Crystal; Symmetry; Case; Method; Remark; Result
YGa3; Pm-3m; -; DFT (PBEsol); -; mean atomic volume 18.6 Å^3/atom
Tl2ReCl6; Fm-3m; (111) surface plane, 11.2 Å film; HSE06 hybrid DFT; not the ground state; specific surface energy 0.04 J/m²
Hf2TiO6; P42/mnm; (001) surface plane, 4.7 Å film; HLE17; -; calculated E_g 2.46 eV
Al5P4As; Cm; neutral P-on-As antisite, 50-atom cell, from the pure elements; DFT (PBEsol); -; defect formation enthalpy ΔH_f -0.30 eV
CoIrPd6Zn8; I4/mmm; -; optB88-vdW; -; DOS within ~0.4 eV of E_F 0.384 states/eV per atom
MnCo5Ga4; P4/mmm; -; HSE06 hybrid DFT; -; calculated E_g 0.00 eV
TaZn2Ga4; I4/mmm; Pb_Ga, 1 in 16; r2SCAN meta-GGA; -; "unit-cell edge length a 5.587 angstrom; lattice constant c 7.716 angstrom; mean dopant–neighbour distance over the 10 closest atoms 2.916 angstrom; atomic volume change ΔΩ/Ω_0 2.940 %"
RbNaPb2As2; P3m1; -; HSE06 hybrid DFT; -; mean atomic volume 32.3 Å^3/atom
ZnSnBi2; I-42d; (110) surface plane, 4.6 Å film; HSE12s; -; calculated minimum direct band gap 0.978 eV
Pt2NiCu5; Pbam; neutral V_Cu (site 2 of 3), 32-atom cell, from the pure elements; PET-OMat-S (machine-learned potential); -; defect formation enthalpy ΔH_f 1.30 eV
MgPd3In3; R-3m; Ag substituting for In, 1 in 12; r2SCAN meta-GGA; -; "unit-cell edge length a 9.085 angstrom; lattice constant c 5.553 angstrom; mean dopant–neighbour distance over the 6 closest atoms 2.834 angstrom; atomic volume change ΔΩ/Ω_0 -0.702 %"
W2CoNi; C2/m; (010) surface plane, 4.2 Å film; HSE06 hybrid DFT; doubtful: it includes the strain energy of another functional's geometry; specific surface energy 2.00 J/m²